When polar orthorhombic (Pca21) Hf0.5Zr0.5O2 with Ce on 6.25% of the cation sites ((001) film at +3% biaxial strain, one quasi-random Hf15Zr15Ce2O64 cell, uniform polarization reversal through the tetragonal structure) is calculated with LDA (remark: not checked against measurements; the tetragonal structure is no minimum here, so the path may pass by others), the energy of the reversed state relative to the start, with the dopants left in place is 2.9 meV per formula unit and the spontaneous polarization (half the charge switched along c) is 44.1 μC/cm².

When Er-substituted polar orthorhombic Hf0.5Zr0.5O2 with Er on 6.25% of cation sites and 1.56% of the O sites vacant to compensate it ((001) film at +2% biaxial strain, one quasi-random Hf15Zr15Er2O63 cell, uniform polarization reversal with the polar and spacer layers swapping roles) is calculated with LDA (remark: not checked against measurements), the energy of the reversed state relative to the start, with the dopants left in place is 10.7 meV per formula unit and the spontaneous polarization (half the charge switched along c) is 46.0 μC/cm².

We ran LDA on wz-Zn0.67Mg0.33O with a cation-site Ca concentration of 16.7% (stress-free, one quasi-random Zn24Mg16Ca8O48 cell, uniform polarization reversal through the layered hexagonal structure) (remark: not checked against measurements) and found that its energy of the reversed state relative to the start, with the dopants left in place is -4.1 meV per formula unit and its spontaneous polarization (half the charge switched along c) is 72.6 μC/cm².